Simulation summary

formula  case  functional  remark  result
CH3C(CH2)N adsorbed on Al-terminated θ-CuAl2(001)  -  r2SCAN+rVV10//rev-vdW-DF2  the same calculation in rev-vdW-DF2 missed its lab check  formation energy referenced to gas-phase CH4, NH3 and H2 1.99 eV
F on Se's site in free-standing monolayer InSe  -  DFT-HSE06  not checked against measurements  formation energy of the neutral defect relative to gas-phase F2 and solid Se -0.91 eV
OH-terminated MgO(111) (initial bridging hydroxyl density 13.1 nm⁻²) with HF adsorbed at a coverage of 8.7 nm⁻²  0.92 nm² surface cell  r2SCAN+rVV10  a rebuilt layer, which a real surface needn't reach  Bader charge before modification (mean), lifted surface O bonded to 1 added H -1.43 e; average Bader charge after modification on lifted surface O bonded to 1 added H -1.23 e
amorphous InGaZnO4 with 6.9 OH groups/nm²  C atom (in C6H18HfN3; bonded to 3 H and N; C-N 1.45 Å; one of 5 alike) of the adsorbed product of the step O-H* + Hf(NMe2)4 → O-Hf(NMe2)3* + HNMe2, surface coverage 0.86 nm⁻²  r2SCAN on r2SCAN+rVV10 geometries  one small patch, and a learned potential made the glass; the surface is metastable, as it has a lower form; the product may have lower forms  Bader atomic charge q(C) in the electronic ground state 0.39 e; final-state partial charge on C from Bader analysis, including the charge of the core hole -0.76 e; ΔN_Bader of the adsorbate (core-hole state minus ground state, overestimates charge transfer) 0.11; spread of the C 1s initial-state shifts across like atoms (highest minus lowest) 0.37 eV